Simulation summary

| Compound | Space group | System | Method | Remark | Substitution energy [eV] |
|---|---|---|---|---|---|
| tin germanide SnGe5 | P3m1, No. 156 | indium incorporated on the tin sublattice (In(Sn)), 1-in-4 replacement | DFT-PBE | - | 0.25 |
| LaSbTe | Cmme, No. 67 | lead incorporated on the antimony sublattice (Pb(Sb)), +0.8% biaxial strain in the (110) plane (indexed on the ordered cell), 1 in 8 | PET-MAD-S 1.6 (machine-learned potential) | - | 0.57 |
| strontium hafnium oxide Sr2HfO4 | Pbam, No. 55 | barium incorporated on the strontium sublattice (Ba(Sr)), 1-in-8 replacement | DFT (LDA) | doubtful: it includes the strain energy of another functional's geometry | 0.73 |
| InGa2PAs2 | P3m1, No. 156 | cadmium incorporated on the indium sublattice (Cd(In)), 1-in-4 replacement | SevenNet-0 (machine-learned potential) | - | 0.39 |